ThRhSi [P-6m2, #187] by r2SCAN → mass density 9.80 g cm⁻³, energy above the convex hull of competing phases 54 meV per atom, cohesive energy 6.36 eV/atom, density of states at the Fermi level 0.91 per eV per atom
Li2Al2Si [I41/amd, #141] by r2SCAN → mass density 1.89 g cm⁻³, cohesive energy 3.16 eV/atom, density of states at the Fermi level 0.224 per eV per atom
Li2MgCl4 [Cmc21, #36] by PBEsol → mass density 1.82 g cm⁻³
Sc3CS2 [R-3m, #166] by r2SCAN → mass density 3.59 g cm⁻³, energy above the convex hull of competing phases 54 meV per atom, density of states at the Fermi level 0.39 per eV per atom
LiBF4 (lithium borofluoride) [P21/m, #11] by r2SCAN → mass density 2.36 g cm⁻³, cohesive energy 5.01 eV/atom [measured: LiBF4 (orthorhombic): density 1.967 g/cm³]
Th3IrGa5 [P-62m] by r2SCAN → mass density 10.60 g cm⁻³, cohesive energy 5.06 eV/atom, density of states at the Fermi level 0.34 per eV per atom
Na2Bi5 [P4/mbm] by r2SCAN+rVV10 → mass density 8.74 g cm⁻³, energy above the convex hull of competing phases 33 meV per atom, cohesive energy 2.33 eV/atom, density of states at the Fermi level 0.43 per eV per atom
Sc6ReSb2 [P-62m, #189] by PBE → mass density 5.68 g cm⁻³, energy above the convex hull of competing phases -26 meV per atom, cohesive energy 4.82 eV/atom, density of states at the Fermi level 0.55 per eV per atom
Ta6NbAl [R-3m, #166] by r2SCAN → mass density 14.12 g cm⁻³, energy above the convex hull of competing phases 56 meV per atom, cohesive energy 7.29 eV/atom, density of states at the Fermi level 0.98 per eV per atom
Ir2BeB2 [I4/mmm, #139] by r2SCAN+rVV10 → mass density 12.74 g cm⁻³, energy above the convex hull of competing phases 315 meV per atom, cohesive energy 6.47 eV/atom, density of states at the Fermi level 0.07 per eV per atom
MgMnCl6 [R3, #146] by r2SCAN+rVV10 → mass density 2.66 g cm⁻³, energy above the convex hull of competing phases -22 meV per atom, cohesive energy 3.24 eV/atom
Th2AlH4 [I4/m, #87] by r2SCAN → mass density 8.66 g cm⁻³, cohesive energy 4.06 eV/atom, density of states at the Fermi level 0.186 per eV per atom
Sr3Au2 [R-3, #148] by PBEsol → mass density 6.83 g cm⁻³, density of states at the Fermi level 0.56 per eV per atom
double perovskite Cs2LiLuCl6 by r2SCAN+rVV10 → mass density 4.01 g cm⁻³, energy above the convex hull of competing phases -27 meV per atom, cohesive energy 4.08 eV/atom
hexagonal dilithium peroxide [P63/mmc, #194] by r2SCAN → mass density 2.39 g cm⁻³, energy above the convex hull of competing phases -34 meV per atom, cohesive energy 3.74 eV/atom [measured: density 2.36 g/cm³ (given as specific gravity)]
Cs2Ag2ZrTe4 [C222, #21] by r2SCAN → mass density 5.31 g cm⁻³, energy above the convex hull of competing phases -50 meV per atom, cohesive energy 3.39 eV/atom